| crystal | symmetry | theory | result |
|---|---|---|---|
| InSbSe₄ | P2/m | r2SCAN | free path beyond which half of the heat is carried at 300 K by the Boltzmann equation in r2SCAN 29.0 nm; share of the heat-carrying phonons' scattering that is by four-phonon collisions at 300 K by the Boltzmann equation in r2SCAN 5.5 % |
| aluminum sulfide AlS | P6₃/mmc | r²SCAN+rVV10 | free path beyond which half of the heat is carried at 300 K by the Boltzmann equation in r2SCAN 116.4 nm; mean lattice thermal conductivity with one isotope of each element at 300 K by the Boltzmann equation in r2SCAN 40.38 W/(m K); share of the heat-carrying phonons' scattering that is by four-phonon collisions at 300 K by the Boltzmann equation in r2SCAN 10.9 % |
| magnesium chromium selenide MgCr₂Se₄ | Fd3̄m | r2SCAN | free path beyond which half of the heat is carried at 300 K by the Boltzmann equation in r2SCAN 133.8 nm; share of the heat-carrying phonons' scattering that is by four-phonon collisions at 300 K by the Boltzmann equation in r2SCAN 5.5 % |
| LaGa2H2 | P-3m1 | r2SCAN | free path beyond which half of the heat is carried at 300 K by the Boltzmann equation in r2SCAN 37.6 nm; share of the heat-carrying phonons' scattering that is by four-phonon collisions at 300 K by the Boltzmann equation in r2SCAN 10.1 % |
| yttrium telluride Y₄Te₇ | P4̄2m | r²SCAN+rVV10 | free path beyond which half of the heat is carried at 300 K by the Boltzmann equation in r2SCAN 16.7 nm; share of the heat-carrying phonons' scattering that is by four-phonon collisions at 300 K by the Boltzmann equation in r2SCAN 5.8 % |
| Ca2MnS3 | Pnma | r²SCAN+rVV10 | free path beyond which half of the heat is carried at 300 K by the Boltzmann equation in r2SCAN 9.6 nm; share of the heat-carrying phonons' scattering that is by four-phonon collisions at 300 K by the Boltzmann equation in r2SCAN 7.8 % |
| Mn₃TeO₆ | R3̄ | r2SCAN | free path beyond which half of the heat is carried at 300 K by the Boltzmann equation in r2SCAN 26.4 nm; share of the heat-carrying phonons' scattering that is by four-phonon collisions at 300 K by the Boltzmann equation in r2SCAN 9.8 % |
| hafnium rhodium oxide Hf₃RhO | Cmcm | r2SCAN | free path beyond which half of the heat is carried at 300 K by the Boltzmann equation in r2SCAN 24.5 nm; share of the heat-carrying phonons' scattering that is by four-phonon collisions at 300 K by the Boltzmann equation in r2SCAN 6.1 %; rise in the lattice thermal conductivity in r2SCAN at 300 K with one isotope of each element 0.34 % |
| Hf₂AlN MAX phase | P6₃/mmc | r²SCAN+rVV10 | free path beyond which half of the heat is carried at 300 K by the Boltzmann equation in r2SCAN 78.9 nm; share of the heat-carrying phonons' scattering that is by four-phonon collisions at 300 K by the Boltzmann equation in r2SCAN 6.8 % |
| Sr₂Fe₃O₃Se₂ | Pbam | r2SCAN | free path beyond which half of the heat is carried at 300 K by the Boltzmann equation in r2SCAN 8.7 nm; share of the heat-carrying phonons' scattering that is by four-phonon collisions at 300 K by the Boltzmann equation in r2SCAN 16.7 % |
| Ca₂Ga₄Si₅O₁₈ | Cccm | r2SCAN | free path beyond which half of the heat is carried at 300 K by the Boltzmann equation in r2SCAN 56.7 nm; share of the heat-carrying phonons' scattering that is by four-phonon collisions at 300 K by the Boltzmann equation in r2SCAN 18.8 % |
| Gd3AlO | Pm-3m | r2SCAN | free path beyond which half of the heat is carried at 300 K by the Boltzmann equation in r2SCAN 28.3 nm; share of the heat-carrying phonons' scattering that is by four-phonon collisions at 300 K by the Boltzmann equation in r2SCAN 12.0 % |